1. bare W(110) surface, surface W atom (bonded to H and 10 W, and to C and Al of the adsorbate; 0.1 Å above the adsorbate-free surface's top heavy atom) beside intact adsorbed AlEt3, adsorbate coverage of 0.88 per nm²: r2SCAN+rVV10 (remark: at best metastable, as a reacted form is lower) internuclear distance of the tungsten-hydrogen bond 2.15 Å, smallest bonded W–W distance 2.73 Å, maximum W–W bond length 3.26 Å, bond length between surface W and adsorbate C 2.65 Å, bond length between surface W and adsorbate Al 2.69 Å